{"compound": "cubic zinc thioindate", "space_group": "Fd-3m", "system": "with the lattice vectors of NiIn2S4", "method": "PET-OMat-S (machine-learned potential)", "bulk modulus [GPa]": 85}
{"compound": "tetragonal ScInAl2N4", "space_group": "P-42m", "method": "DFT (PBEsol)", "bulk modulus [GPa]": 168}
{"compound": "vacancy-ordered double perovskite cesium hexachlorotungstate(IV)", "method": "DFT (PBE)", "bulk modulus [GPa]": 9}
{"compound": "cubic RuNiAl2", "space_group": "Fm-3m", "method": "DFT (r2SCAN)", "bulk modulus [GPa]": 199}